O4SiTi (Cmmm), +1% equibiaxial strain in (001); DFT-PBE (remark: doubtful); min. optical phonon freq. at Γ (imag. as negative): -72.07 cm⁻¹; average high-frequency dielectric constant: 5.781
ordered AlP0.25As0.75 (Cm), lattice fixed to that of Ga4PAs3; DFT-PBEsol; min. optical phonon freq. at Γ (imag. as negative): 69.05 cm⁻¹
Ca2Hg2CTe (P-6); PET-OMat-S (machine-learned potential); min. optical phonon freq. at Γ (imag. as negative): -107.4 cm⁻¹
ClHg2P (R3m); PET-MAD-S 1.6 (machine-learned potential); min. optical phonon freq. at Γ (imag. as negative): -29.84 cm⁻¹
AlAs2Ga5P4 (Cm); PET-OMat-S+D3(BJ) (machine-learned potential); min. optical phonon freq. at Γ (imag. as negative): 61.38 cm⁻¹
LiHS (Pmc21), -3% uniaxial strain along [010], other dimensions held; DFT-PBEsol; min. optical phonon freq. at Γ (imag. as negative): -45.85 cm⁻¹; average high-frequency dielectric constant: 3.359; n_∞ (orientational average): 1.833
A-type O3Y2 (P-3m1); DFT-PBE; min. optical phonon freq. at Γ (imag. as negative): 133.2 cm⁻¹; average high-frequency dielectric constant: 4.416; n_∞ (orientational average): 2.101; signed birefringence (n_ε − n_ω): -0.048 [lab value: O3Y2 (Ia-3): electronic permittivity 3.64; O3Y2 (cubic, Ia-3): refractive index 1.93 (at 589 nm)]
ordered In0.5Ga0.5Se, free-standing 2D crystal; DFT-PBEsol; min. optical phonon freq. at Γ (imag. as negative): 44.54 cm⁻¹
Cr2Se3 (R-3), lattice fixed to that of Cr2S3; DFT (LDA); min. optical phonon freq. at Γ (imag. as negative): -86.73 cm⁻¹
SiPCl (Ima2); PBE+D3(BJ); min. optical phonon freq. at Γ (imag. as negative): 68.85 cm⁻¹; average high-frequency dielectric constant: 5.525; n_∞ (orientational average): 2.351
As2Se5 (Fdd2); PET-OMAD-S (machine-learned potential); min. optical phonon freq. at Γ (imag. as negative): 21.62 cm⁻¹
PdSeS (P21/c); rVV10; min. optical phonon freq. at Γ (imag. as negative): 29.51 cm⁻¹
CN7Nb8 (C2/m); PET-OMAD-S (machine-learned potential); min. optical phonon freq. at Γ (imag. as negative): 181.9 cm⁻¹
ordered W0.5Mo0.5O3 (Pm), uniaxial strain ε = +2.4% along [010]; rVV10; min. optical phonon freq. at Γ (imag. as negative): 69.66 cm⁻¹
L12 Pt3Sn; PET-OMat-S (machine-learned potential); min. optical phonon freq. at Γ (imag. as negative): 80.48 cm⁻¹
Al2O3 (P3_121); DFT-PBEsol; min. optical phonon freq. at Γ (imag. as negative): 105.5 cm⁻¹; average high-frequency dielectric constant: 2.790; n_∞ (orientational average): 1.670; signed birefringence (n_ε − n_ω): 0.006 [lab value: Al2O3 (corundum, R-3c): refractive index 1.768 (at 589.3 nm, birefringent); Al2O3 (phase not stated): electronic permittivity 3.1, size of the birefringence 0.008]